Computed values

| compound | case | functional | remark | result |
|---|---|---|---|---|
| a bilayer of GaSe-type Ga2SSe (S-Ga-Ga-Se from the bottom) on GaSe-type Ga2SSe (Se-Ga-Ga-S from the bottom) sliding from AbbA BaaB to AbbA CbbC stacking | sites lettered from the bottom, anions in capitals | rev-vdW-DF2 | not checked against measurements | lattice parameter fixed to that of the isolated monolayer 3.693 angstrom |
| SnSSe (Se-Sn-S from the bottom) on SnS2 bilayer as its top layer slides from the AbC AcB into the AbC BaC stacking | stacking listed bottom to top, anions in uppercase, layers strained to a common in-plane lattice constant | optB86b-vdW | not checked against measurements | unit-cell parameter 3.709 angstrom; electrostatic potential step change (top − bottom, in vacuum) -40.5 mV; out-of-plane 2D switchable polarisation (magnitude of ΔPz/2) 0.179 pC/m |
| bilayer of GaSe-type GaInSe2 (Se-Ga-In-Se from the bottom) on SnSe2 sliding from AbC AbbA to AbC BccB stacking | stacking listed bottom to top, anions in uppercase, layers strained to a common in-plane lattice constant | DFT-LDA | not checked against measurements | unit-cell parameter 3.797 angstrom; electrostatic potential step change (top − bottom, in vacuum) 17.1 mV; out-of-plane 2D switchable polarisation (magnitude of ΔPz/2) 0.076 pC/m; per-cell sliding energy barrier out of AbC AbbA stacking 27.44 meV per unit cell; sliding barrier per area out of AbC AbbA stacking 2.198 meV Å⁻²; sliding barrier height leaving AbC BccB stacking 16.65 meV per unit cell |
| parallel bilayer MoSi2N4 sliding AbBcBbA BcCaCcB → AbBcBbA CaAbAaC (sites lettered from the bottom, anions in capitals) | biaxial strain ε = -2%, site order: bottom to top, uppercase = anion | r²SCAN+rVV10 | not checked against measurements | strained lattice constant a (fixed at the isolated layer's value at this strain) 2.833 angstrom; electrostatic potential step change (top − bottom, in vacuum) -206.0 mV; out-of-plane 2D switchable polarisation (magnitude of ΔPz/2) 0.912 pC/m; interlayer adhesion energy 26.71 meV Å⁻²; sliding energy barrier 10.73 meV per unit cell; sliding barrier per area ΔE/A 1.544 meV Å⁻² |
| an antiparallel bilayer of GaSe-type AlS on GaS sliding from AbbA BaaB to AbbA CbbC stacking | sites lettered from the bottom, anions in capitals, strained to a common lattice | r²SCAN+rVV10 | not checked against measurements | unit-cell parameter 3.567 angstrom; in-plane strain εxx = εyy of the GaS layer -0.27 %; biaxial strain of the GaSe-type AlS layer 0.27 %; electrostatic potential step change (top − bottom, in vacuum) 21.4 mV; out-of-plane 2D switchable polarisation (magnitude of ΔPz/2) 0.095 pC/m; interlayer binding energy (in AbbA BaaB stacking) 14.98 meV/Å² |
| bilayer of GaSe-type Ga2SSe (S-Ga-Ga-Se from the bottom) on GaS sliding from AbbA BaaB to AbbA CbbC stacking | stacking listed bottom to top, anions in uppercase, layers strained to a common in-plane lattice constant | r²SCAN+rVV10 | not checked against measurements | unit-cell parameter 3.618 angstrom; in-plane strain εxx = εyy of the GaS layer 1.18 %; biaxial strain of the GaSe-type Ga2SSe (S-Ga-Ga-Se from the bottom) layer -1.25 %; magnitude of the electrostatic potential step across a lone GaSe-type Ga2SSe layer on this lattice 0.214 V; electrostatic potential step change (top − bottom, in vacuum) 0.7 mV; out-of-plane 2D switchable polarisation (magnitude of ΔPz/2) 0.003 pC/m |
| antiparallel bilayer of Bi2Se3 sliding from AbCaB CbAcB to AbCaB AcBaC stacking | stacking sequence read from the bottom up, capital letters denote anions | rev-vdW-DF2 | not checked against measurements | lattice parameter fixed to that of the isolated monolayer 4.141 angstrom; electrostatic potential step change (top − bottom, in vacuum) -48.6 mV; out-of-plane 2D switchable polarisation (magnitude of ΔPz/2) 0.215 pC/m; monolayer 2D elastic constant C11 65.4 N/m; monolayer 2D elastic constant C12 17.2 N/m |
| 6-layer WS2 stacked AbA BcB CaC BcB CaC BcB from bottom to top | stacking sequence read from the bottom up, capital letters denote anions | r²SCAN+rVV10 | - | lattice parameter fixed to that of the isolated monolayer 3.173 angstrom; electrostatic potential jump from the vacuum below to the vacuum above -54.9 mV; P_2D (out of plane, positive upward) -0.486 pC/m |